Crystal & Symmetry & Case & Method & Substitution energy [eV] \\
\hline
K₂Mg₃P₄Si & C2 & Ag substituting for Mg (site 1 of 3), 1 in 9 & HSE06 hybrid DFT & 2.42 \\